First-principles data

In the lab, ZnF2 (P42/mnm) shows a band gap of 7.0 eV. At the HSE06 level, alpha-PbO2-type ZnF2 shows a computed electronic band gap of 6.27 eV. At the GW (G0W0 from r2SCAN) level, Na2PdTe2 (Cmc2_1) (start: r²SCAN) shows a computed electronic band gap of 1.30 eV.